First-principles data

Compound & Space group & System & Method & Result \\
\hline
MoRu$_{7}$ & Cmm2, orthorhombic & neutral Ru vacancy defect (site 4 of 4), 32-atom cell, Mo-rich & MACE-MPA-0 (machine-learned potential) & E$_{f}$ 2.81 eV \\
IrNiCu & P3m1, trigonal & - & SCAN & near-Fermi-level density of states (DOS, window half-width ≈ 0.4 eV) 0.740 states/eV per atom; spin polarisation in the vicinity of the Fermi level -11.88 %; maximum atom-resolved spin moment 0.771 μB \\
SnHf$_{2}$SiO$_{8}$ & P2, monoclinic & - & PBE & formation energy from the elements -2.76 eV/atom \\
Cu$_{2}$ZnSnSeS$_{3}$ & P1, triclinic & - & PBEsol & formation energy referenced to the I-4 phases of Cu$_{2}$ZnSnS$_{4}$ and Cu$_{2}$ZnSnSe$_{4}$ 3.082 meV atom⁻¹ \\
GeSiO4 & P21 & - & PBEsol & formation energy from the elements -2.27 eV/atom \\
SrRuO$_{3}$ & Cmcm, orthorhombic & neutral O vacancy defect (4-fold site), 30-atom cell, from the pure elements & MACE-MPA-0 (machine-learned potential) & E$_{f}$ 3.72 eV \\
GaF$_{3}$ & R-3c, rhombohedral & neutral F interstitial, 32-atom cell & PBEsol & maximum atomic displacement in the host lattice 0.386 Å \\
Pb$_{3}$S$_{2}$Se & C2/m, monoclinic & (100) slab, 12.9 Å film & PBEsol & theoretical band gap 0.95 eV \\